{"compound": "Mg2NiP", "space_group": "Amm2", "method": "r2SCAN", "resistivity times mean free path along worst axis [×10⁻¹⁶ Ω m²]": 23.2}
{"compound": "NH4B3H8", "space_group": "Cmcm", "method": "r²SCAN+rVV10", "energy above hull [meV/atom]": 58, "cohesive energy [eV/atom]": 3.40, "density [g/cm³]": 0.84}
{"compound": "Rb3Cd2CrCl9", "space_group": "C2/m", "method": "HSE06", "sizes of the largest moments within atomic spheres (Cr) [μB]": 3.45}
{"compound": "C13H20Cl2N2Ru", "space_group": "Cc", "method": "r²SCAN+rVV10 shifted to the HSE06 gap", "refractive index at 589 nm (at 34° from c)": 1.78, "refractive index at 589 nm (at 38° from a)": 1.82, "refractive index at 589 nm (along b)": 1.82}
{"compound": "Ag3NiF6", "space_group": "P21/c", "method": "HSE06", "computed least direct gap [eV]": 1.69}
{"compound": "Cs2HgNpCl6", "space_group": "Pmmn", "method": "r²SCAN+rVV10", "mean Bader basin volume (Cs) [Å³]": 39.2, "mean Bader basin volume (Hg) [Å³]": 44.3, "mean Bader basin volume (Np) [Å³]": 18.0, "mean Bader basin volume (Cl) [Å³]": 33.3}
{"compound": "C22H26CdN4O6", "space_group": "C2", "method": "r²SCAN+rVV10", "nearest neighbours (N–H) [Å]": 1.02, "nearest neighbours (H–C) [Å]": 1.08, "nearest neighbours (C–O) [Å]": 1.24, "nearest neighbours (C–C) [Å]": 1.39, "nearest neighbours (Cd–O) [Å]": 2.26}
{"compound": "Zr3GaAl3", "space_group": "C2/m", "method": "r2SCAN", "volume [Å³ per atom]": 19.1}
{"compound": "K2NiCrSe4", "space_group": "Fddd", "method": "r²SCAN+rVV10", "nearest neighbours (Cr–Se) [Å]": 2.29, "nearest neighbours (Ni–Se) [Å]": 2.33, "nearest neighbours (K–Se) [Å]": 3.33}
{"compound": "KNiCl3", "space_group": "P63/mmc", "method": "r²SCAN+U", "computed least direct gap [eV]": 3.35}
{"compound": "BaMgMnS3", "space_group": "Cmcm", "method": "r2SCAN", "formation energy [eV per atom]": -1.72}
{"compound": "ordered Zr0.5Ti0.5Te2", "space_group": "P2/m", "method": "r²SCAN+rVV10", "absorption of a small sphere in water (400 to 700 nm) [μm²/μm³]": 16, "absorption of a small sphere in water (700 to 1350 nm) [μm²/μm³]": 5.8}
{"compound": "LiLa2Ir4Ge3", "space_group": "P-4m2", "method": "r2SCAN", "states at the Fermi level per eV per atom of its element (La 5d)": 0.57, "states at the Fermi level per eV per atom of its element (La 4f)": 0.079, "states at the Fermi level per eV per atom of its element (Ir 5d)": 0.41, "states at the Fermi level per eV per atom of its element (Ge 4s)": 0.049, "states at the Fermi level per eV per atom of its element (Ge 4p)": 0.38}
{"compound": "Ca6Pd2O", "space_group": "P21/c", "method": "r2SCAN", "mean Bader basin volume (Ca) [Å³]": 17.5, "mean Bader basin volume (Pd) [Å³]": 55.8, "mean Bader basin volume (O) [Å³]": 17.3}
{"compound": "TaV2Sn", "space_group": "P4/mmm", "method": "r2SCAN", "elastic constant (C11) [GPa]": 212, "elastic constant (C12) [GPa]": 104, "elastic constant (C13) [GPa]": 70.0, "elastic constant (C33) [GPa]": 237, "elastic constant (C44) [GPa]": 95.8, "elastic constant (C66) [GPa]": 80.6}
{"compound": "Sr2V3O9", "space_group": "P21/c", "method": "r²SCAN+U", "energy above hull [meV/atom]": 0.0, "density [g/cm³]": 4.23}